Simulation summary

Crystal & Space group & Case & Theory & Remark & Result \\
\hline
wurtzite ZnO & P63mc & N on O's site, charge -1, no free-carrier scattering, 1e20 defects/cm³ & PBEsol (partly with r2SCAN force constants) + T-matrix and Boltzmann transport & the same calculation in r2SCAN missed its lab check on dopants that give free carriers; the defect's scattering is probably a little low & mean defect scattering rate of 1.5 THz phonons 0.26 ns⁻¹; mean defect scattering rate of 2 THz phonons 0.74 ns⁻¹; mean defect scattering rate of 3 THz phonons 9.5 ns⁻¹; mean defect scattering rate of 4 THz phonons 7.1 ns⁻¹ \\
amorphous In-Ga-Zn oxide (In:Ga:Zn = 2:2:1) & - & O atom (bonded to 4 In; 3.72 Å from the defect) at interstitial H (charge -1; as a hydroxyl; nearest metals Zn at 2.5 Å, In at 2.7 Å, In at 2.8 Å, Ga at 2.9 Å and Zn at 2.9 Å) & DFT (r2SCAN) & such values missed their lab check; a learned potential made the glass; it may ionize in a larger cell; metals trap two of the electrons, and in HSE06 such forms are almost never as stable as charge +1; includes a lasting rearrangement of the glass & ¹⁷O quadrupolar coupling constant C_Q -1.70 MHz; η_Q 0.54 \\
a-Si3N4 slab terminated by NH2 (4.3 nm⁻²) and NH (4.3 nm⁻²) & - & reaction N-H* + Hf(NEtMe)4 → N-Hf(NEtMe)3* + HNEtMe (Hf(NEtMe)4 = tetrakis(ethylmethylamido)hafnium) at a full inhibitor layer of acetic acid (bound by AcOH + NH2* → C2H3O2* + NH3; 4.3 per nm²), surface cell area 1.16 nm², p = 10 Pa & transition-state theory on r2SCAN+rVV10 & not checked against measurements; its edge-sharing tetrahedra may be unusually reactive; one patch of a glass that a learned potential made; the slab has a lower form; with estimated vibrations & decadic logarithm of the reverse reaction rate constant, k in s⁻¹, at 250 °C 6.0; log10 of the reactive uptake coefficient at 250 °C -20.8 \\
gaseous BCl2(NHtBu)⁻ & - & doublet, anion of: (tert-butylamino)dichloroborane & ωB97X-D3(BJ) & the ion is at best metastable & most positive spin population of an individual chlorine atom from Hirshfeld analysis 0.12; Hirshfeld spin population on the tert-butylamido ligand 0.16 \\
a-HfO2 with an OH site density of 6.7 sites/nm² & - & reaction OH* + BuSH → SBu* + H2O (BuSH = butanethiol), simulation cell cross-section 1.19 nm² & ωB97M-V//r2SCAN+rVV10 & not checked against measurements; one patch of a glass that a learned potential made & energy of the adsorbed products relative to the separated reactants -0.56 eV; overall reaction energy, separated reactants to separated products 0.88 eV; energy of desorption of the volatile product 1.43 eV \\
all-amorphous Al2O3-on-SiO2 stack & - & O atom (bonded to 1 Si at 1.66 Å and 2 Al at 1.90 to 1.92 Å; 2.4 Å from the defect's centre; 0.2 Å into the amorphous SiO2 from the interface) at an O vacancy (charge 0; 1.2 Å into the amorphous Al2O3 from the interface) in a stack & HSE06 ΔSCF & atoms' shifts narrowly missed their lab check; one small model of the interface; includes this model's interface dipole & core-level shift (CLS) of O 1s from its mean binding energy inside the pristine (defect-free) amorphous Al2O3 0.31 eV \\
the gas-phase reaction PH2(vinyl) → PH + C2H4 & - & - & transition-state theory on r2SCAN-D4//PBE0-D3(BJ) & not checked against measurements; the saddle lies below the separated products; the products need a change of spin & log10 k∞ (s⁻¹) at 200 °C -7.2; log10 k∞ (s⁻¹) at 300 °C -3.6; log10 k∞ (s⁻¹) at 400 °C -1.0 \\
an O vacancy near the interface of amorphous Al2O3 on amorphous InGa3Zn2O8 & - & 1.3 Å into the amorphous Al2O3 from interface 2, total charge 0, reaction: the O vacancy + H2 → 2 H on its cations & RPBE & one path at one site in one model; not checked against measurements & formation energy of the initial state from the neutral site and gas-phase H2 1.44 eV; energy of the transition state with respect to the neutral site plus free H2 1.69 eV; ΔE_FS vs. neutral site + H2(g) 0.45 eV \\
the reaction Si3H8* + I* → SiH3SiH2SiH2* + HI* on Si-terminated TaSi2(10-12) & - & - & r2SCAN+rVV10//rev-vdW-DF2 & not checked against measurements; the surface itself rearranges & ΔE_rxn (species adsorbed separately) 0.69 eV \\
ring-C6 adsorbed on Ru/Si-terminated CsCl-type RuSi(110) & - & ring-C6: a ring of bare carbon atoms & optB88-vdW//rev-vdW-DF2 & the same calculation in rev-vdW-DF2 missed its lab check; the surface itself rearranges & reaction energy of formation from gaseous CH4 and gaseous H2 11.41 eV \\
dimerized Si(100)-(2×1) slab with one Si–OH and one Si–H bond per dimer (all Si–OH on the same side of the row) & - & band of the antisymmetric C-H stretch of CH3 bonded to N (the lower in wavenumber of 2 such; 4 modes per cell) at the reacting site after the step O-H* + Hf(NEtMe)4 → O-Hf(NEtMe)3* + HNEtMe, supercell cross-section 1.2 nm² & rev-vdW-DF2 & the product may have lower forms & intensity-weighted mean harmonic frequency 2910 cm^-1 \\
magnesium oxide (MgO) & - & H_i-H_i pair, charge 0, atom: Mg with 2 H at 1.84 to 1.98 Å and 5 O at 2.00 to 2.19 Å, 1.8 Å from the defect & DFT (r2SCAN) & - & Mg Bader charge q (ground state) 1.66 e; shift in the QTAIM atomic charge of Mg from its value in the defect-free crystal -0.01 e \\